r2SCAN with semicore states predicts that a Zn atom (bonded to 4 O at 1.92 to 2.04 Å) in amorphous InGaZnO4 cooled from the melt at 270 K/ps (quenched sample no. 6, free of defects) (remark: such values missed their lab check; a learned potential made the glass) has a ⁶⁷Zn quadrupolar coupling constant C_Q of 30.4 MHz.